First-principles data

NpCrTl2O8 (Cmmm, no. 65); r²SCAN; hole effective mass along [001]: 2.3 m0; mh* (∥ a): 2.8 m0; b-axis hole mass mh,b: 8.6 m0